DFT results

We ran r²SCAN on BeAl2SiO6 [P21/c] and found that its K0 is 216 GPa.
We ran PBEsol on Hf2HgC [P63/mmc] and found that its K0 is 147 GPa.
We ran r²SCAN+rVV10 on the strontium protactinium phosphide Sr2PaP3 [C2/m] and found that its K0 is 67 GPa.
When the yttrium ruthenium oxide Y5Ru2O12 [C2/m] is calculated with r²SCAN, the K0 is 167 GPa.
When the beryllium molybdenum selenide BeMo3Se4 [P1] is calculated with r²SCAN, the K0 is 62 GPa.
When Ge2Ta2O9 [R-3c] is calculated with r²SCAN, the K0 is 190 GPa.
We ran r²SCAN on the iridium gallium silicide IrGaSi6 [R-3m] and found that its K0 is 106 GPa.
We ran r²SCAN on CaAl2GeO6 [P21/c] and found that its K0 is 142 GPa.
When intermetallic YTc2 [Pnma] is calculated with r²SCAN, the K0 is 156 GPa.
We ran r²SCAN on TiRuSi [Pnma] and found that its K0 is 202 GPa.
When the cobalt nickel zinc silicide CoNi4Zn2Si8 [I4/m] is calculated with r²SCAN, the K0 is 165 GPa.
We ran r²SCAN+rVV10 on the strontium lead selenide SrPb4Se5 [I4/m] and found that its K0 is 53 GPa.
We ran r²SCAN+U on the magnesium zinc titanium oxide Mg2Zn3Ti5O15 [Cc] and found that its K0 is 190 GPa.
When the thallium gallium aluminum iodide TlGa4Al3I16 [P1] is calculated with r²SCAN, the K0 is 6 GPa.
When the magnesium aluminum vanadium nitride Mg2AlVN4 [I-4] is calculated with r²SCAN+rVV10, the K0 is 162 GPa.
When the neodymium nickel manganese oxide Nd4NiMn3O12 [P-1] is calculated with r²SCAN+U, the K0 is 169 GPa.